crystal & system & functional & remark & result \\
\hline
zircon-type HfSiO$_4$ & lanthanum–lanthanum complex (La$_{Hf}$–La$_{Hf}$), charge 0, spin 1, about C1 symmetry, nucleus: La with 8 O at 2.26 to 2.48 Å, part of the defect, 4.83 Å from the atom with the most spin & hybrid DFT (HSE06) & the defect's images may have set the spin's place & net spin within the atom's Voronoi cell 0.012 electrons; s-projected spin magnetization within the atom's PAW sphere 0.002 electrons; net p-electron spin within the atom's projector augmented-wave sphere 0.020 electrons; d-orbital spin population in the atom's PAW sphere -0.010 electrons; f component of the site's PAW-sphere spin magnetisation 0.001 electrons \\
zinc blende InP & phosphorus–carbon complex (P$_{In}$–C$_{P}$), charge 0, spin 1/2, about Cs symmetry, nucleus: In with 4 P at 2.56 to 2.57 Å, 6.57 Å from the atom with the most spin & DD-PBE0 on HSE06 geometries & - & net spin within the atom's Voronoi cell 0.009 electrons \\